| Crystal | Theory | Remark | Result |
|---|---|---|---|
| Fm-3m AgBr(100) on Fd-3m Ge(100), fit 3 | r2SCAN+rVV10 with HSE06 band edges | - | valence-band offset (AgBr minus Ge) -1.06 eV; conduction-band offset (AgBr minus Ge) 0.210 eV |
| R-3 SbI3(0001) on R-3m Bi2Se3(0001) | r2SCAN+rVV10 with HSE06 band edges | - | valence-band offset (SbI3 minus Bi2Se3) -0.496 eV; conduction-band offset (SbI3 minus Bi2Se3) 1.47 eV |
| P63/mmc WS2(0001) on P-3m1 SrMg2Bi2(0001) | r2SCAN+rVV10 with HSE06 band edges | - | valence-band offset (WS2 minus SrMg2Bi2) -1.66 eV; conduction-band offset (WS2 minus SrMg2Bi2) -0.723 eV |
| GdScO3(110)/hexagonal GaN(10-10) | r2SCAN+rVV10 with HSE06 band edges | 4f levels left out | valence-band offset (GdScO3 minus GaN) -1.15 eV; conduction-band offset (GdScO3 minus GaN) 1.94 eV |